Simulation summary

Calculations on a Pb-for-Sn substitution (Pb_Sn) in kesterite BeCu2Se4Sn (1 in every 4 substituted) with DFT-r2SCAN yield a calculated widest gap near the Fermi level of 0.464 eV and a calculated gap between filled and empty levels of 0.022 eV.
Calculations on MgPbSSe (P2/m) with B1WC yield a calculated widest gap near the Fermi level of 1.325 eV and a calculated gap between filled and empty levels of 1.325 eV.